According to PBEsol, the La3Pt2NiZnSn2 (010) surface (space group Amm2) (12.9 Å thick layer) has a work function of 2.75 eV. According to PBEsol, a Zn atom occupying an In lattice site (4-fold site) in Ba2Mg4In3Ga (space group C222) (1 in every 9 substituted) has a lattice constant a of 7.093 Å, a lattice constant b of 6.723 Å, a lattice constant c of 11.67 Å, a mean distance from the doped site to its 4 nearest neighbours of 2.766 Å and a change in volume per atom of -1.302 %. According to WC, CrB4 (space group Pnnm) (remark: doubtful: it includes the strain energy of another functional's geometry) has an energy of formation of -0.34 eV per atom. At the r2SCAN level, the Zr3VIn2C2 (11-20) surface (space group P3m1) (6.5 Å thick layer) shows a density of states within about 0.2 eV of the Fermi level of 0.640 states/eV per atom.